First-principles data

SrCu3Zn2 (0001) surface (No. 191) | DFT-r2SCAN | specific surface energy 1.14 J/m²